Calculated properties

We ran r2SCAN meta-GGA on BaMg2Si2 [P21/m] and found that its unscreened plasma energy of free electrons is 2.12 eV, its least unscreened plasma energy over polarisations is 0.50 eV, its lowest plasmon is 11.90 eV, its sunlight absorbed by an opaque piece is 54 %, its daylight through a 10 nm film is 22 % and its width of hyperbolic range is 0.09 eV.

We ran r2SCAN meta-GGA on Pd2AgSn [Fm-3m] and found that its elastic constant (C11) is 152 GPa, its elastic constant (C12) is 140 GPa and its elastic constant (C44) is 64.4 GPa.

When Rb2PbSnCl6 [P21/c] is calculated with r2SCAN+rVV10 shifted to the HSE06 gap, the refractive index at long wavelengths is 1.96, the electronic permittivity is 3.83, the refractive index at 589 nm is 2.07, the birefringence at long wavelengths is 0.025, the birefringence at 589 nm is 0.023 and the onset of direct absorption at 1 per μm is 2.78 eV.

We ran HSE06 hybrid DFT on Hg3CdS4 [Pmn21] and found that its calculated band gap is 0.9 eV.

We ran r2SCAN meta-GGA on ScCu6In6 [Immm] and found that its electrons per atom (filled shells, In 5p) is 2.4 and its band centre from the Fermi level (filled shells, In 5p) is -3.64 eV.

When Zr4PtC2 [Cmcm] is calculated with r2SCAN meta-GGA, the mean Bader charge (Zr) is 1.67 e, the mean Bader charge (Pt) is -2.36 e and the mean Bader charge (C) is -2.16 e.

When CsRbGeO2S [C2/m] is calculated with r2SCAN meta-GGA, the electrons per atom (filled shells, Cs 5p) is 5.9, the band centre from the valence band top (filled shells, Cs 5p) is -7.48 eV, the electrons per atom (filled shells, Rb 4p) is 6.0, the band centre from the valence band top (filled shells, Rb 4p) is -9.89 eV, the electrons per atom (filled shells, Ge 4s) is 0.7 and the band centre from the valence band top (filled shells, Ge 4s) is -7.39 eV.

We ran r2SCAN meta-GGA on AgPdSe2 [R-3m] (remark: metallic, and in good metals electrons carry most of the heat) and found that its bulk over shear modulus is 4.00, its longitudinal sound speed is 3.83 km/s, its transverse sound speed is 1.66 km/s, its mean sound speed is 1.87 km/s, its Debye temperature is 207 K and its minimum lattice thermal conductivity is 0.55 W/(m K).

When TlVCl6 [R-3] is calculated with r2SCAN+rVV10, the hole mass (in the ab plane) is 3.4 m_e and the hole mass (along c) is 0.93 m_e.

When RhPd2Al3 [P4/mmm] is calculated with r2SCAN meta-GGA, the electrons per atom (filled shells, Rh 4d) is 8.5, the band centre from the Fermi level (filled shells, Rh 4d) is -3.49 eV, the electrons per atom (filled shells, Pd 4d) is 9.4, the band centre from the Fermi level (filled shells, Pd 4d) is -4.20 eV, the electrons per atom (filled shells, Al 3p) is 2.1 and the band centre from the Fermi level (filled shells, Al 3p) is -4.53 eV.

When Y8RuGa2 [C2/m] is calculated with r2SCAN meta-GGA, the electrons per atom (filled shells, Ga 4p) is 2.6 and the band centre from the Fermi level (filled shells, Ga 4p) is -1.76 eV.

When Sc6PtAs2 [P-62m] is calculated with r2SCAN meta-GGA, the mean Bader basin volume (Sc) is 13.3 Å³, the mean Bader basin volume (Pt) is 38.5 Å³ and the mean Bader basin volume (As) is 32.9 Å³.

We ran r2SCAN + spin-orbit coupling on Li2CaGeO4 [I-42m] and found that its valence spin splitting is 0.00 meV and its conduction spin splitting is 0.00 meV.

We ran r2SCAN meta-GGA on Li4MgPoO6 [C2] and found that its distance to the next valence band is 0.03 eV.

When YPt7Sb2 [I4/mmm] is calculated with r2SCAN meta-GGA, the unscreened plasma energy of free electrons is 4.44 eV, the sunlight absorbed by an opaque piece is 39 %, the daylight through a 10 nm film is 19 %, the width of hyperbolic range is 0.00 eV and the mean interband ε2 from 800 to 2500 nm is 43.

When Rb2PbI2F2 [I4/mmm] is calculated with r2SCAN+rVV10, the field gradient Vzz (I) is 15.7 ×10²¹ V/m², the field gradient's asymmetry (I) is 0.00, the quadrupole coupling size (I) is 261 MHz, the highest NQR line (I) is 78.3 MHz, the field gradient Vzz (F) is 4.65 ×10²¹ V/m² and the field gradient's asymmetry (F) is 0.40.

We ran r2SCAN meta-GGA on NbFePt14 [P4/mmm] and found that its net moment is 0.0 μB per atom.

We ran r2SCAN meta-GGA on Y4GeAsS2 [P2/m] and found that its interband ε2 (0.5 eV) is 2.8, its interband ε2 (0.75 eV) is 1.2, its interband ε2 (1 eV) is 2.0, its interband ε2 (1.25 eV) is 3.5, its interband ε2 (1.5 eV) is 6.4 and its interband ε2 (2 eV) is 7.4.

We ran HSE06 hybrid DFT on Ag3PtCl6F2 [C2/m] and found that its calculated least direct gap is 0.12 eV.

When La2MgRhO6 [P-1] is calculated with r2SCAN meta-GGA, the energy of formation is -2.8 eV per atom.

We ran HSE06 hybrid DFT on Li2Dy2ZrS6 [C2/m] (remark: 4f levels left out) and found that its calculated least direct gap is 2.97 eV.

We ran r2SCAN+rVV10 on CoTeSe2 [P21/m] and found that its mean Bader basin volume (Co) is 10.2 Å³, its mean Bader basin volume (Te) is 33.8 Å³ and its mean Bader basin volume (Se) is 23.4 Å³.

We ran r2SCAN meta-GGA on SrFeSn3 [I4mm] and found that its site moments (Sr) is -0.05 μB and its site moments (Fe) is 2.40 μB.

When CaEu2Cu2O6 [C2/c] is calculated with r2SCAN+U, the spin polarisation of current is 100 %.

We ran r2SCAN+rVV10 on K3Y2SbTe6 [C2/m] and found that its mean Bader charge (K) is 0.79 e, its mean Bader charge (Y) is 1.88 e, its mean Bader charge (Sb) is 0.77 e and its mean Bader charge (Te) is -1.15 e.

We ran r2SCAN meta-GGA on CaUP2 [R-3m] and found that its field gradient Vzz (Ca) is -0.71 ×10²¹ V/m², its field gradient's asymmetry (Ca) is 0.10, its quadrupole coupling size (Ca) is 0.703 MHz, its highest NQR line (Ca) is 0.151 MHz, its field gradient Vzz (P) is 0.52 ×10²¹ V/m² and its field gradient's asymmetry (P) is 0.00.

We ran r2SCAN meta-GGA on Sr2Cu4Sn3Ge [P-4m2] and found that its density is 6.71 g/cm³.

When Cu3Al2Se6 [I-42d] is calculated with r2SCAN meta-GGA, the states at the Fermi level is 0.70 per eV per atom.

When BaZr2F10 [C2/c] is calculated with r2SCAN meta-GGA, the electron mass (at 11° from a) is 1.9 m_e and the electron mass (at 11° from the normal to the ab plane) is 4.8 m_e.

We ran r2SCAN meta-GGA on Cu6Zn3Ge [P21/m] and found that its states at the Fermi level per eV per atom of its element (Cu 3d) is 0.076, its states at the Fermi level per eV per atom of its element (Zn 3d) is 0.007, its states at the Fermi level per eV per atom of its element (Ge 4s) is 0.085 and its states at the Fermi level per eV per atom of its element (Ge 4p) is 0.36.

We ran r2SCAN meta-GGA on NaIn(SeO4)2 [C2/m] and found that its distance to the next valence band is 0.27 eV.

We ran r2SCAN meta-GGA on TiCuAl [Cmcm] and found that its bulk modulus is 135 GPa.